compound & space group & theory & mean nearest-neighbor distance d$_{NN}$(Sn) [Å] \\
\hline
CSi$_5$Sn$_6$ & Cm & r²SCAN & 2.428 \\
K$_2$SeSnTe & P2$_1$/m & HSE06 & 2.581 \\